crystal & space group & case & theory & remark & change in the work of rigid separation from the pure host value, per indium atom [eV] & maximum traction under rigid separation (estimated at the r2SCAN peak-traction opening) [GPa] & relative change in maximum cleavage stress with respect to the pristine crystal, estimated at the separation where the r²SCAN traction peaks [%] \\
\hline
Al & Fm-3m & cleavage through a sheet of In on Al sites in the (111) plane, 3.63 In per nm² or 1 per 4 primitive cells of the plane, neutral cell, cut between atomic planes 2.30 Å apart & r2SCAN+rVV10 on r2SCAN geometries & not checked against measurements & -0.61 & 11.0 & -21.5 \\